Calculated properties

(10-12) LaAlSi2 surface (space group P-3m1, #164); r2SCAN meta-GGA; WF 3.5 eV